Simulation summary

* Al(N(CH3)2)2Cp adsorbed on Al-terminated RuAl(100): RPBE//rev-vdW-DF2 (remark: the same calculation in rev-vdW-DF2 missed its lab check) formation energy (against Al(N(CH3)2)2Cp(g)) -1.06 eV, formation energy (against Al(s), CH4(g), NH3(g) and H2(g)) 9.91 eV
* non-crystalline In–Ga–Zn oxide with [In]:[Ga]:[Zn] = 2:1:1, O atom (bonded to 2 In and 2 Zn at 1.94 to 2.25 Å), defect-free, quenched sample 2: LAK on r2SCAN geometries (remark: such values missed their lab check; a learned potential made the glass) quadrupole coupling C_Q of ¹⁷O -0.99 MHz